{"compound": "CCHCHCO(ads) on Ru(10-11)", "method": "rev-vdW-DF2", "nearest surface Ru distance from adsorbate C [Å]": 2.03, "nearest surface Ru distance from adsorbate O [Å]": 2.11, "longest C-C bond length in the adsorbate [Å]": 1.44, "intra-adsorbate C–H bond length [Å]": 1.09, "intra-adsorbate C–O bond length [Å]": 1.35}